[RPBE ΔSCF on r2SCAN+rVV10 geometries] clean Co(0001) surface, surface Co atom (bonded to 9 Co, and to C and Al of the adsorbate; 0.1 Å above the adsorbate-free surface's top heavy atom) beside intact adsorbed AlEt3, coverage 1.19 per nm² (remark: its lab check passed, but had no case like this; partly dissociated, with a bond stretched by over 18%; its calibration, in a metal, may not carry over; at best metastable, as a reacted form is lower; about the mean of a spin-split line): BE(Co 2p3/2) relative to the Fermi edge with single-line experimental calibration = 778.29 eV